Computed values

formula & space group & case & method & strain-induced change in total energy [meV per atom] & mean in-plane normal stress in the tension-positive convention [GPa] \\
\hline
MnFePd6 & Fm-3m & biaxial ε∥ = +1.5%, (001) plane & CHGNet 0.3.0 (machine-learned potential) & 1.641 & 0.989 \\